Computed values

a free-standing (110) film of 6 cation layers cut from tetragonal (P42/nmc) Hf0.5Zr0.5O2, indexed on a 3.6 × 3.6 × 5.2 Å cell, Hf and Zr in alternate planes, with 1 × (O replaced by 2 F) on each face per 26 Å² cell
functional: r2SCAN+rVV10
remark: the same calculation in HSE06 missed its lab check; it may have no barrier to the lower form; only metastable; the k-mesh can miss a band edge
bulk-referenced ionization potential on the side with the higher vacuum level: 8.62 eV
bulk-referenced IP of the surface with the lower vacuum energy: 8.55 eV

IrSi (Pnma), neutral Ir vacancy, Ir chemical potential set to that of the pure element
functional: r2SCAN+rVV10 on rescaled r2SCAN geometries
remark: not checked against measurements
ΔEf: 1.92 eV

wurtzite AlN with La on 16.7% of the cation sites, (0001) film at +2% biaxial strain, one quasi-random Al40La8N48 cell, uniform polarization reversal through the layered hexagonal structure
functional: r2SCAN+rVV10
volume per cation site (TS): 23.10 Å3
c/a ratio at the transition state: 1.471
calculated E_gap (at the transition state): 2.44 eV

gaseous InCl3(OH2), name: aquatrichloroindium
functional: ωB97M-V without VV10//ωB97X-D3(BJ)
remark: not checked against measurements
isotropic static electronic polarizability: 12.6 Å3

otherwise adsorbate-free Si(001) 2×1 surface with one Sn atom in the subsurface directly under the adsorption site, reaction Cl* + H* → HCl(g) (recombinative desorption) at the two atoms of one dimer (Si-Cl and Si-H), 2.36 nm² simulation cell
functional: r2SCAN+rVV10
remark: the saddle may be that of another motion
d(Cl–H) at the TS (bond formed): 1.29 Å
TS bond length of the Si–H bond that is cleaved: 3.55 Å
TS bond length of the Si–Cl bond that is cleaved: 2.74 Å
lower-bound estimate of the transition structure's imaginary frequency: 121 cm⁻¹

wurtzite ZnO doped with Mg (50% of all cation sites), with the dopants filling adjacent c-planes in sequence, unstrained Zn₂₄Mg₂₄O₄₈ supercell
functional: HSE06
remark: not checked against measurements
unit-cell parameter a: 3.264 Å
cell length c: 5.147 Å

a-In–Ga–Zn–O with cation ratio In:Ga:Zn = 2:1:2, O atom (bonded to 1 In, 1 Ga and 2 Zn; 3.71 Å from the defect) at an O vacancy holding two H (charge +2; as one H on metal and a hydroxyl; the missing O was bonded to 2 In and 2 Zn; nearest metals In at 2.2 Å, In at 2.6 Å, Zn at 2.7 Å, Zn at 3.0 Å and In at 3.8 Å)
functional: r2SCAN
remark: such values missed their lab check; a learned potential made the glass; the structure isn't a minimum in HSE06
NQCC C_Q for ¹⁷O: -3.61 MHz
EFG asymmetry parameter η: 0.60

Q³ α-cristobalite SiO₂(101) surface (4.9 SiOH nm⁻²), band of the torsion of OH bonded to Si (one mode per cell) at the reacting site after the step O-H* + HfBr4 → O-HfBr3* + HBr, slab model with a cell area of 1.6 nm²
functional: r2SCAN+rVV10
remark: such values missed their lab check in r2SCAN+rVV10; the product may have lower forms
harmonic frequency: 491 cm⁻¹
harmonic frequency with H replaced by D: 353 cm⁻¹

interstitial H in amorphous In-Ga-Zn oxide (In:Ga:Zn = 4:2:3), charge -1, with H bonded to Zn at 1.70 Å, Zn at 1.75 Å, In at 2.39 Å, and 2.67 Å from the nearest O
functional: r2SCAN
remark: a learned potential made the glass; this method's wavenumbers just missed their lab check
highest harmonic wavenumber of H: 1402 cm⁻¹
H Bader charge: -0.47 e

Σ5 (001) twist grain boundary in bcc W
functional: PBEsol
remark: not checked against measurements
interfacial work of separation: 5.84 J/m²

amorphous Al2O3 on amorphous InGaZnO4, Si on Ga's site with added H (charge +2; 2.2 Å into the amorphous InGaZnO4 from the interface; nearest its centre are O at 1.1 Å, Zn at 1.9 Å and O at 1.9 Å) in a stack
functional: PBEsol on HSE06 geometries
remark: atoms' shifts narrowly missed their lab check; one small model of the interface; includes a wider rearrangement of the stack
defect-induced initial-state Zn 2p core-level shift for one atom 3.9 Å from the defect center: 0.31 eV
defect-induced initial-state Ga 2p core-level shift for one atom 4.4 Å from the defect center: 0.25 eV
defect-induced initial-state Ga 2p core-level shift for one atom 4.5 Å from the defect center: 0.74 eV
defect-induced initial-state Zn 2p core-level shift for one atom 4.6 Å from the defect center: 0.43 eV

Ge(100) (2×1) reconstructed surface with every dimer atom capped by one H, SiH2Cl2 adsorbed, lateral cell area 1.28 nm², under 10 Pa of gas
functional: transition-state theory on r2SCAN+rVV10
remark: not checked against measurements
log10 of the equilibrium fractional coverage of the molecular (non-dissociated) precursor state at 250 °C, ignoring its reactions: -9.5

aqueous reaction H3PO4 + Zn(OH)(OSn(OH)3)(H2O)2 → Sn(OH)3(OP(O)(OH)2) + Zn(OH)2(H2O)2, 1 M in pure H2O, no dissociation, no explicit solvent waters
functional: ωB97M-V/C-PCM//B3LYP-D4
remark: checked against only a few measurements
ΔG_rxn at 25 °C: 10.9 kJ/mol

O⁻ production by DEA to gas-phase PO₂F with POF as the neutral fragment
functional: B2GP-PLYP-D3(BJ)//ωB97X-D3(BJ)
remark: not checked against measurements
thermochemical onset at 0 K: 3.26 eV

N-covered Al(110) at a coverage of 1.1 N atoms/nm², starting from the clean surface, in-plane supercell area: 0.90 nm2
functional: r2SCAN+rVV10
remark: from a provisional projection
average N–Al ICOHP of added N bonded to 4 Al: -4.87 eV
average N–Al ICOBI of added N atoms coordinated to 4 Al: 0.56

amorphous Si₃N₄ with surface densities of 4.3 NH₂ and 4.3 NH per nm², reaction N-H* + HfCp(NMe2)3 → N-Hf(C5H5)(NMe2)2* + HNMe2 (HfCp(NMe2)3 = (cyclopentadienyl)tris(dimethylamido)hafnium) at a full inhibitor layer of benzotriazole (bound by benzotriazole + NH2* → C6H4N3* + NH3; 3.4 per nm²), less one molecule per cell,, lateral cell area 1.16 nm², under 10 Pa of gas
functional: transition-state theory on optB88-vdW//r2SCAN+rVV10
remark: not checked against measurements; its edge-sharing tetrahedra may be unusually reactive; one patch of a glass that a learned potential made; the slab has a lower form; with estimated vibrations
Arrhenius activation energy at 250 °C, relative to the adsorbed state: 1.64 eV
decadic logarithm of the rate coefficient in s⁻¹ for reaction out of the adsorbed state at 250 °C: -6.9
decadic logarithm of the reverse reaction rate constant, k in s⁻¹, at 250 °C: 10.5
log10 of the reaction probability at 250 °C: -15.1